{"formula": "Pb2BiTaO6", "sg": "Pmm2", "case": "at 1.5 GPa", "xc": "rev-vdW-DF2", "cell volume per atom [A^3/atom]": 16.5}